Computed values

single H atom on a pristine freestanding h-BN monolayer / RPBE-D3(0) on r2SCAN+rVV10 geometries (remark: r2SCAN+rVV10 missed the one such barrier measured; bonds of the sheet break open; the atom probably desorbs more easily than it passes; partly strain, at r2SCAN+rVV10's lattice constant) / activation energy for crossing the sheet from the site where it lands 2.82 eV
single Zn atom on freestanding GaSe monolayer with one Se vacancy in the top Se layer / rev-vdW-DF2 on r2SCAN+rVV10 geometries (remark: not checked against measurements; a trap on the path costs more to leave; from below, a trap on the path costs more to leave) / Ea for penetration of the sheet from above, from the landing site 1.16 eV / through-sheet diffusion barrier from below, starting at the landing site 1.04 eV